First-principles data

CaLaPd₂Pb₂ (space group P-3m1) / MACE-MPA-0 (machine-learned potential) / Voigt–Reuss–Hill shear modulus 19.24 GPa / Young's modulus E in the Hill approximation 51.45 GPa / elastic tensor component C11 101.4 GPa / elastic tensor component C12 72.95 GPa / elastic tensor component C13 29.50 GPa / elastic tensor component C33 55.44 GPa
Cu₇Ag (space group Fm-3m), lattice fixed to that of Pd₇Ag / PET-OMAD-S (machine-learned potential) / Voigt–Reuss–Hill shear modulus 19.06 GPa / Young's modulus E in the Hill approximation 50.52 GPa / elastic tensor component C11 62.15 GPa / elastic tensor component C12 41.30 GPa / elastic tensor component C44 28.52 GPa / Poisson's ratio (Voigt–Reuss–Hill average) 0.326